DFT results

| compound | symmetry | case | method | remark | tin-119 hyperfine tensor eigenvalue with the smallest absolute value [MHz] | ¹¹⁹Sn HFC tensor principal value (second largest in magnitude) [MHz] | A(¹¹⁹Sn) principal value (largest in magnitude) [MHz] |
|---|---|---|---|---|---|---|---|
| rutile SnO2 | P42/mnm | N on O's site, charge +1, spin 1, about Cs symmetry, nucleus: Sn with 5 O at 1.97 to 2.07 Å and 1 N at 2.14 Å, 2.14 Å from the atom with the most spin | HSE06 | this charge is never the stable one; the isotropic part lacks core polarization | 204 | 205 | 213 |